Computed values

Within r²SCAN, an O atom (bonded to 1 In, 2 Ga and 1 Zn; 2.64 Å from the defect) at interstitial H (charge -1; as H on metal; nearest metals Ga at 1.7 Å, Zn at 1.8 Å, Ga at 2.9 Å, Zn at 2.9 Å and Ga at 3.2 Å) in amorphous InGaZnO₄ (a-InGaZnO₄) (remark: such values missed their lab check; a learned potential made the glass; usually not the lowest form at this charge) is found to have a C_Q(¹⁷O) of -3.03 MHz and an asymmetry parameter of the nuclear quadrupole interaction of 0.73.